DFT results

ordered GaAs$_{0.4}$Sb$_{0.6}$ (I$\bar{4}$m2, No. 119), (100) slab, 4.2 Å thin film / DFT (PBEsol) / γ$_{surf}$: 0.5 J/m^2
CoGeHf (Pnma, No. 62), (001) slab, 7.1 Å thin film / DFT (PBEsol) / γ$_{surf}$: 2.7 J/m^2
Y2CuAl3 (P3m1), (11-20) surface, 4.4 Å film / r²SCAN+D3(BJ)-ATM / γ$_{surf}$: 1.5 J/m^2
Ti2NiP (P21/m), (100) surface, 9.1 Å film / N12 / γ$_{surf}$: 2.4 J/m^2
AgInSn (R3m, No. 160), (11$\bar{2}$0) slab, 8.4 Å thin film / DFT (PBEsol) / γ$_{surf}$: 0.4 J/m^2
IrRhIn2 (Fm-3m), (110) surface, 11.3 Å film / DFT (PBEsol) / γ$_{surf}$: 1.2 J/m^2
CsPb2F5 (I4/mmm), (100) surface, 9.4 Å film / DFT (PBEsol) (remark: doubtful: the cells may differ in a second way, such as a distortion that only some of them made, so their differences needn't come from the stated change) / γ$_{surf}$: 0.1 J/m^2
Pb3Sn2SeTe4 (I4/mmm), (100) surface, 8.9 Å film / hybrid DFT (HSE06) (remark: doubtful: it includes the strain energy of another functional's geometry) / γ$_{surf}$: 0.2 J/m^2
SrY4Rh5 (P4/mmm), (110) surface, 4.8 Å film / hybrid DFT (HSE06) (remark: doubtful: it includes the strain energy of another functional's geometry) / γ$_{surf}$: 1.1 J/m^2
Ca2Pd3 (P4/mbm), (100) surface, 14.0 Å film / DFT (PBEsol) / γ$_{surf}$: 1.0 J/m^2
Co$_{2}$Se$_{3}$ (cobalt(III) selenide) (R$\bar{3}$c, No. 167), (0001) slab, 10.3 Å thin film / DFT (PBEsol) / γ$_{surf}$: 1.0 J/m^2
Ga$_{2}$Pd$_{2}$PtRh (Pmc2$_{1}$, No. 26), (110) slab, 3.6 Å thin film / r²SCAN+SOC (remark: doubtful: it includes the strain energy of another functional's geometry) / γ$_{surf}$: 1.8 J/m^2